Computed values

Compound & Space group & System & Method & Remark & Result & measured \\
\hline
Nb2 O8 Ta1 V1 & P2/m, #10 & Sc_Nb, site fraction 1/4 & DFT-PBEsol & doubtful: the cell isn't fully relaxed & substitutional energy -3.05 eV & - \\
O6 Sb1 Sr2 Tl1 & R-3, #148 & neutral Vac_O, 30-site supercell & DFT-HSE06 & - & calculated max. energy gap near E_F 1.071 eV; calculated E_LUMO − E_HOMO 1.071 eV & - \\
As5 Sc4 Ti1 & - & (100)-oriented film, t_film ≈ 8 Å, surface ∥ parent {310}_cubic, outermost Sc → Lu & DFT-PBEsol & - & N(E) within ~0.2 eV of E_F 0.395 states/eV per atom & - \\
L21 MnCo2Ge & - & - & WC & - & N(E) within ~0.4 eV of E_F 0.400 states/eV per atom; electron spin polarization in an energy window around E_F 64.70 %; largest single-site spin moment (m_max) 2.912 μB & ordered moment 3.61 μB (for Mn, spin moment, neutron scattering) \\
(10-10) Ge2 Si1 Ti3 Zr3 surface & P-62m, #189 & thickness t = 6.1 Å & DFT-HSE06 & - & work function φ 3.50 eV & - \\
chalcopyrite silver gallium disulfide & I-42d, #122 & Ru_Ga, site fraction 1/10 & DFT-HSE06 & - & calculated max. energy gap near E_F 0.959 eV; calculated E_LUMO − E_HOMO 0.959 eV; cell spin magnetic moment 1 μB; largest single-site spin moment (m_max) 0.636 μB & undoped AgGaS2 (I-42d): band gap 2.75 eV (298 K) \\
Sc4Ru8Ga2AlIn & I4/mmm & - & DFT-PBEsol & - & average volume per atom 14.9 Å3/atom & - \\
Ga1 Hf4 In1 N2 & P-6m2, #187 & B_N, site fraction 1/8 & DFT-r2SCAN & - & unit cell dimension a 3.243 Å; c 14.30 Å; mean dopant-site bond length (CN = 6) 2.280 Å; volumetric strain based on volume per atom 1.394 % & - \\
Ca1 Ga3 Mg1 & I-4m2, #119 & - & AM05 & doubtful: it includes the strain energy of another functional's geometry & formation energy -0.38 eV/atom & - \\
Bi2 O12 S3 & C2/c, #15 & Ge_Bi, site fraction 1/4 & DD-r2SCANH & doubtful: differences from other cells or methods may come from unequal k-meshes, smearings or other settings & largest single-site spin moment (m_max) 0.240 μB & - \\
(110) Bi1 Ni1 O4 surface & I41md, #109 & thickness t = 9.5 Å & HISS & - & magnetization M 0.17 Bohr magnetons per atom & - \\
Ag3 P1 S3 & R3c, #161 & - & DFT-PBEsol & - & mean electronic dielectric constant ε_∞ 8.956; polarization-averaged long-wavelength refractive index 2.993 & - \\
delta-WN & P-6m2 & F substituting for N, 12.5% F & r2SCAN+SOC & - & N(E) within ~0.4 eV of E_F 0.407 states/eV per atom & - \\
Ag1 B4 Ni7 & Imma, #74 & dopant pair: middle & r2SCAN+SOC & - & N(E) within ~0.4 eV of E_F 0.565 states/eV per atom & - \\
Au1 Hf1 Ta1 & P4/nmm, #129 & - & optB88-vdW & doubtful: it includes the strain energy of another functional's geometry & formation energy -0.37 eV/atom & - \\
Ba2 Ca1 Pb1 Se4 & P2/m, #10 & - & DFT-HSE06 & doubtful & m_e* 0.44 m0 & - \\